Computed values

Q: What does HSE give for a slab cut parallel to the (111) plane of platinum (approximately 9 Å thick, with Co on the outermost Pt sites) (remark: doubtful: the cells may be in different spin or electronic states, so their differences needn't come from the stated change)?
A: The net magnetic moment is 1.25 μB/atom.

Q: What does GAM give for the (001) surface plane of monoclinic Ni2PtF8 (C2/m) (4.2 Å thick film) (remark: not the ground state)?
A: The net magnetic moment is 0.36 μB/atom.

Task: estimate the GGA-PBEsol result for the (110) surface plane of cubic Sc2IrCo (Fm-3m) (4.4 Å thick film).
Answer: net magnetic moment 0.00 μB/atom

Q: What does r²SCAN give for the (010) surface plane of orthorhombic Y2FeNiGe4 (Amm2) (10.2 Å thick film) (remark: doubtful)?
A: The net magnetic moment is 0.33 μB/atom.

Q: What does r²SCAN give for the (100) surface plane of tetragonal TaFePt2 (I4/mmm) (3.8 Å thick film)?
A: The net magnetic moment is 0.76 μB/atom.

Q: What does N12 give for tetragonal gadolinium niobate (I41/a)?
A: The net magnetic moment is 1.17 μB/atom.

Q: What does HSE give for the (100) surface plane of monoclinic CoPt2Ni4 (C2/m) (8.4 Å thick film)?
A: The net magnetic moment is 1.01 μB/atom.

Task: estimate the GGA-PBEsol result for the (110) surface of TiMn2Al (Fm-3m) (4.2 Å film) (remark: doubtful).
Answer: net magnetic moment 0.91 μB/atom